| formula | case | theory | remark | result |
|---|---|---|---|---|
| gas-phase dissociation Co(CO)(NO)(NCMe)⁻ → Co(CO)(NCMe)⁻ + NO | NCMe: acetonitrile | ωB97M-V//ωB97X-D3(BJ) | not checked against measurements; spin-contaminated; a ground state's spin is unsure; the ion is at best metastable | 0 K dissociation energy 1.40 eV |
| InGaZnO4 (amorphous, quench rate = 3 K/ps) | O atom (bonded to 2 Ga and 1 Zn; 3.17 Å from the defect) at interstitial H (charge -1; as H on metal; nearest metals Zn at 1.6 Å, Zn at 1.8 Å, Ga at 2.8 Å, Ga at 3.0 Å and In at 3.1 Å) | LAK on r2SCAN geometries | such values missed their lab check; a learned potential made the glass; usually not the lowest form at this charge | ¹⁷O C_Q -4.77 MHz |
| amorphous HfO2 with a surface OH density of 6.7 nm⁻² | N atom (bonded to 2 C and Zr; accepting an H bond from O) of intact adsorbed Zr(NMe2)4, at a coverage of 0.84/nm² | PBEsol ΔSCF on r2SCAN+rVV10 geometries | its lab check passed, but had no case like this; one small patch, and a learned potential made the glass; at best metastable, as a reacted form is lower; a bond of the surface opens | N 1s core-level binding energy (CLBE, from the surface's pre-adsorption vacuum level, aligned to one measured peak) 402.74 eV |
| ZrO2:Cd (6.25 cat%) in the monoclinic P21/c phase with compensating V_O on 3.12% of sites | zero pressure, one Zr30Cd2O62 SQS | LDA | - | εr^S (static, mean) 19.0; lowest principal low-frequency permittivity at constant strain, electronic plus ionic 16.3; intermediate principal value of the clamped static dielectric tensor 19.9; largest principal static relative permittivity ε^S 20.9 |